DFT results

Calculations on tetragonal Fe2Sc4O (space group I4/mmm, #139) with OFR2 yield a D(E) averaged from about 0.2 eV below to about 0.2 eV above EF of 0.974 states/eV per atom, a spin polarization near the Fermi level of -27.22 % and a largest local spin magnetic moment μ_spin of 2.055 Bohr magnetons.

With DFT (PBEsol), we obtain for monoclinic HgSn2CdSe4 (space group P2/m, #10) (on the lattice of MgSn2HgSe4) a D(E) averaged from about 0.2 eV below to about 0.2 eV above EF of 0.274 states/eV per atom.

Calculations on Fe3PtPd2Ni2 (space group Amm2) (+1% biaxial strain in the (010) plane) with EV93 yield a D(E) averaged from about 0.2 eV below to about 0.2 eV above EF of 0.754 states/eV per atom, a spin polarization near the Fermi level of -61.95 % and a largest local spin magnetic moment μ_spin of 3.079 Bohr magnetons.

Calculations on CrMnCu6 (space group P4/mmm) with DFT (PBEsol) (remark: not the ground state) yield a D(E) averaged from about 0.2 eV below to about 0.2 eV above EF of 0.571 states/eV per atom, a spin polarization near the Fermi level of -46.00 %, a largest local spin magnetic moment μ_spin of 3.627 Bohr magnetons, a MAE (positive for easy axis) of 0.000 meV atom⁻¹, a magnetocrystalline anisotropy energy density (positive for an easy axis) of -0.004 MJ/m³ and a M_orb for the most magnetic atomic species of 0.012 Bohr magnetons.

With SCAN+rVV10, we obtain for trigonal Co2MgCaSi2 (space group P-3m1, #164) (at 6 GPa) (remark: doubtful: the average over energy may be far from the value at the Fermi level itself, and can even change the other way) a D(E) averaged from about 0.2 eV below to about 0.2 eV above EF of 0.305 states/eV per atom and a spin polarization near the Fermi level of 29.66 %.

With DFT (r2SCAN), we obtain for tetragonal Zn2CoSc3 (space group P4/mmm, #123) a D(E) averaged from about 0.2 eV below to about 0.2 eV above EF of 0.562 states/eV per atom, a spin polarization near the Fermi level of 8.01 % and a largest local spin magnetic moment μ_spin of 1.383 Bohr magnetons.

With r2SCAN+D3(BJ), we obtain for ZrSc2Pt3Hg3 (space group Amm2) a D(E) averaged from about 0.2 eV below to about 0.2 eV above EF of 0.701 states/eV per atom.

With TM, we obtain for rhombohedral Sn3Te4 (space group R-3m, #166) a D(E) averaged from about 0.2 eV below to about 0.2 eV above EF of 0.540 states/eV per atom.

Calculations on Sr2AgGa (space group R3m) with MS-B86bl yield a D(E) averaged from about 0.2 eV below to about 0.2 eV above EF of 0.751 states/eV per atom and a ⟨vF⟩ of 3.822 10⁵ m/s.

Calculations on orthorhombic Al4NiPt2Cu (space group Cmmm, #65) with DFT (PBEsol) yield a D(E) averaged from about 0.2 eV below to about 0.2 eV above EF of 0.298 states/eV per atom.

With r2SCAN+rVV10, we obtain for trigonal TaZrSTe3 (space group P3m1, #156) (+3% biaxial strain in the (0001) plane) a D(E) averaged from about 0.2 eV below to about 0.2 eV above EF of 0.644 states/eV per atom.

With r2SCAN-L, we obtain for Sc3AlO (space group Pm-3m) (+3% biaxial strain in the (111) plane) a D(E) averaged from about 0.2 eV below to about 0.2 eV above EF of 0.747 states/eV per atom, an E_strained − E_unstrained of 18.89 meV atom⁻¹ and a mean biaxial stress (tension positive) of 6.211 GPa.